formula  symmetry  method  modulus of rigidity [GPa]  E-modulus [GPa]  ν  density [g/cm3]  bulk modulus [GPa]  elastic anisotropy index Aᵁ
Y4P3S  I4/mmm  r2SCAN  66.4  161  0.21  4.45  93.4  0.45